The (001) surface plane of rock-salt NpN (slab thickness = 9.6 Å) was studied in PBEsol, where its net spin moment equals 1.6 μ_B/atom. ScHfPd4Ga2 in P-6m2 was studied in r2SCAN, where its lattice parameter a equals 4.271 Å and its lattice parameter c equals 8.554 Å. The (100) surface plane of MgAgCu2 in I4/mmm (slab thickness = 9.6 Å) was studied in r2SCAN (remark: doubtful: the k-mesh, or the interpolation on it, may be too coarse), where its WF equals 3.9 eV. Ti3MoCo2Si2Ge in Pm was studied in r2SCAN, where its electronic DOS in a window of about ±0.4 eV centered on the Fermi energy equals 0.535 states/eV per atom. Sb_{Pt} (site 3 of 4) in a sheet of Pt4S3Se5 (1 in every 12 substituted) was studied in r2SCAN+rVV10, where its calculated maximum bandgap in the neighbourhood of the Fermi energy equals 1.405 eV and its calculated occupied-unoccupied gap equals 0.000 eV. Sc_{Ge} (q = 0) in Sc4InGeC2 in P-6m2 (supercell size: 32 atoms) was studied in PBEsol, where its electronic DOS in a window of about ±0.4 eV centered on the Fermi energy equals 0.552 states/eV per atom. V_{Ga} (q = 0) (site 3 of 3) in Ga6PAs5 in P31m (supercell size: 36 atoms) was studied in PBEsol+D3(BJ), where its calculated maximum bandgap in the neighbourhood of the Fermi energy equals 0.552 eV and its calculated occupied-unoccupied gap equals 0.000 eV. Within PBEsol+DMFT, Ni6SiS2 in I4mm is found to have a highest long-lived on-site d-electron moment in the paramagnetic (PM) phase of 0.271 μB, a largest equal-time local magnetic moment of any d shell of 1.039 μB and a ratio of the quasiparticle effective mass to the band mass of 1.544. Within HSE06, the (110) surface plane of CrGeO4 in I4_1md (slab thickness = 8.8 Å) is found to have an ionization potential of 8.5 eV. Within LDA, Na_{Al} in chalcopyrite AgAlSe2 (25% Na-doped) (remark: doubtful) is found to have a net spin magnetic moment per cell of 0.382 μB and a largest local spin magnetic moment μ_spin of 0.083 μB. The (10-10) surface plane of 2H-CuAlO2 (slab thickness = 4.9 Å) was studied in rigid-ion Morse (force field), where its specific surface energy equals 1.1 J m⁻². Within SOGGA, Pb_{Ag} (site 2 of 3) in Ag5Cu3 in P4/mmm (1 in every 20 substituted) (remark: doubtful) is found to have an electronic DOS in a window of about ±0.4 eV centered on the Fermi energy of 0.313 states/eV per atom.